According to WC, Hf3Ge3N8 (space group R-3m) (remark: doubtful: it includes the strain energy of another functional's geometry) has a ΔH_mix relative to Ge₃N₄ (Fd3̄m) and Hf₃N₄ (Fd3̄m) of 179.8 meV/atom.